DFT (r2SCAN) run on BaPtGa (space group P2_13) finished: mean atoms-in-molecules (AIM) basin volume for Ba = 28.4 Å³, mean atoms-in-molecules (AIM) basin volume for Pt = 31.9 Å³, mean atoms-in-molecules (AIM) basin volume for Ga = 20.9 Å³
DFT (r2SCAN) run on Pd4Cu5Ge (space group P-1) finished: mean atoms-in-molecules (AIM) basin volume for Pd = 15.6 Å³, mean atoms-in-molecules (AIM) basin volume for Cu = 11.3 Å³, mean atoms-in-molecules (AIM) basin volume for Ge = 13.0 Å³
DFT (r2SCAN) run on Nb2Ni3Pt4 (space group C2/m) finished: mean atoms-in-molecules (AIM) basin volume for Nb = 11.9 Å³, mean atoms-in-molecules (AIM) basin volume for Ni = 11.2 Å³, mean atoms-in-molecules (AIM) basin volume for Pt = 17.4 Å³
DFT (r2SCAN) run on Ca2Ir2B (space group Immm) finished: mean atoms-in-molecules (AIM) basin volume for Ca = 13.3 Å³, mean atoms-in-molecules (AIM) basin volume for Ir = 26.5 Å³, mean atoms-in-molecules (AIM) basin volume for B = 9.8 Å³
DFT (r2SCAN) run on Na2ZrSe2S (space group C2/m) finished: mean atoms-in-molecules (AIM) basin volume for Na = 9.3 Å³, mean atoms-in-molecules (AIM) basin volume for Zr = 13.2 Å³, mean atoms-in-molecules (AIM) basin volume for Se = 36.3 Å³, mean atoms-in-molecules (AIM) basin volume for S = 33.0 Å³
r²SCAN+U run on LaCrO3 (space group Pnma) finished: mean atoms-in-molecules (AIM) basin volume for La = 17.2 Å³, mean atoms-in-molecules (AIM) basin volume for Cr = 7.3 Å³, mean atoms-in-molecules (AIM) basin volume for O = 11.5 Å³
DFT (r2SCAN) run on PuRu2Si2 (space group I4/mmm) finished: mean atoms-in-molecules (AIM) basin volume for Pu = 19.8 Å³, mean atoms-in-molecules (AIM) basin volume for Ru = 18.6 Å³, mean atoms-in-molecules (AIM) basin volume for Si = 13.7 Å³
DFT (r2SCAN) run on β-MnS (space group F-43m) finished: mean atoms-in-molecules (AIM) basin volume for Mn = 13.8 Å³, mean atoms-in-molecules (AIM) basin volume for S = 28.7 Å³